DFT results

| Formula | Symmetry | System | Theory | Remark | Theoretical band gap [eV] |
|---|---|---|---|---|---|
| SrAu2SiSe4 | I222, orthorhombic | - | GW (G0W0 from PBEsol) | - | 1.8 |
| PtSnS | Pca21 | (100) surface, 9.2 Å film | MS0 | doubtful: the k-points may have missed a band edge, or a crossing of bands | 0.2 |
| Y5Ru4Ni | P4/mmm | (101) surface, 9.9 Å film | DFT-r2SCAN | - | 0.0 |
| ordered NaNbSe1.5S0.5 | P3m1, trigonal | - | HISS | - | 1.1 |
| Ca2Cu3Ge | P63/mmc, hexagonal | - | DFT-PBEsol | - | 0.0 |
| ordered HgGeP1.5As0.5 | C2, monoclinic | - | DFT-PBEsol | - | 0.0 |
| Nb2W2Mo3(100) slab | C2/m, monoclinic | 9.9 Å thick film | vdW-DF-cx | - | 0.0 |
| B19 TiAu | Pmma | - | HSE12s | - | 0.0 |
| ordered Hf0.5Ti0.5S2(100) slab | P21, monoclinic | 17.4 Å thick film | HSE12 | - | 1.6 |
| Y3CoTe(110) slab | P21/m, monoclinic | 6.9 Å thick film | DFT (LDA) | - | 0.0 |
| KZnP | - | (11-20) thin film, thickness: approx. 10 Å, indexing: ordered cell, substitution: Rb for outermost K | HISS | - | 2.0 |
| Nb3TeI7 | P3m1, trigonal | 2D form, 3L | HSE06+D3(BJ) | doubtful: the gap is so narrow that the bands may be crossed or inverted | 0.1 |
| Ti2IrSi2(100) slab | P4/mbm, tetragonal | 9.1 Å thick film | DFT-HSE06 | - | 0.0 |
| ordered Sn0.75Si0.25AsS | P1, triclinic | - | PBE0-1/3 | - | 2.7 |
| RbBiF6 | R-3, rhombohedral | - | HISS | - | 6.3 |
| Zr3Al2O(001) slab | P4132, cubic | 3.7 Å thick film | DFT-HSE06 | - | 0.0 |
| Ta4Nb2C5 | C2/m | (110) surface, 9.0 Å film | DFT-HSE06 | - | 0.0 |
| Sr2TaO4(100) slab | I4/mmm, tetragonal | 8.0 Å thick film | DFT-r2SCAN | - | 0.0 |
| In3Ga2As2Sb3 | R3m | - | SOGGA | - | 0.0 |
| Pt4Pd5Zn(110) slab | Pmmm, orthorhombic | 9.0 Å thick film | DFT-PBEsol | - | 0.0 |
| V9W | P21/m | (010) surface, 4.2 Å film | DFT-PBEsol | - | 0.0 |
| Sr2ZnPAs | P21/m | (100) surface, 14.1 Å film | PBEsol+D3(BJ) | - | 0.5 |
| AgSn5Sb4(100) slab | I4/mmm, tetragonal | 6.0 Å thick film | DFT-HSE06 | - | 0.0 |
| MgTaVO6 | Cm | - | GW (G0W0 from r2SCAN) | - | 4.4 |